With G0W0@ωB97X-D3(BJ)//ωB97X-D3(BJ), we obtain for gaseous BH2(NH2) (name: aminoborane) (remark: not checked against measurements) a BE of occupied level 6 (levels counted from the highest, degeneracies grouped) of 27.8 eV.
Calculations on gaseous SiHF (name: fluorosilylene) with G0W0@ωB97X-D3(BJ)//ωB97X-D3(BJ) (remark: not checked against measurements) yield a BE of occupied level 6 (levels counted from the highest, degeneracies grouped) of 37.3 eV.